CaCu4Ag in F-43m, cubic; r²SCAN; Drude plasma frequency 5.47 eV; rms band velocity at the Fermi level 6.18 ×10⁵ m/s; ρ·λ 11.8 ×10⁻¹⁶ Ω m²
YbCoIn5 in P4/mmm, tetragonal; r²SCAN; Drude plasma frequency 2.93 eV; rms band velocity at the Fermi level 4.66 ×10⁵ m/s; ρ·λ 28.0 ×10⁻¹⁶ Ω m²; ω_p,min 2.86 eV; ω_p,max 2.96 eV; resistivity–mean free path product along the best axis 28.0 ×10⁻¹⁶ Ω m²
Ca2Ag2Ga in C2/m, monoclinic; r²SCAN; Drude plasma frequency 3.42 eV; rms band velocity at the Fermi level 4.27 ×10⁵ m/s; ρ·λ 19.6 ×10⁻¹⁶ Ω m²; ω_p,min 2.54 eV; ω_p,max 3.90 eV; resistivity–mean free path product along the best axis 16.0 ×10⁻¹⁶ Ω m²
PrMn4Al8 in I4/mmm, tetragonal; r²SCAN; Drude plasma frequency 2.60 eV; rms band velocity at the Fermi level 3.59 ×10⁵ m/s; ρ·λ 27.4 ×10⁻¹⁶ Ω m²; ω_p,min 2.42 eV; ω_p,max 2.93 eV; resistivity–mean free path product along the best axis 21.5 ×10⁻¹⁶ Ω m²